{"formula": "TbMnSb2", "sg": "P4/nmm", "xc": "PET-OMat-S (machine-learned potential)", "remark": "without LO-TO splitting", "top optical phonon [cm⁻¹]": 178}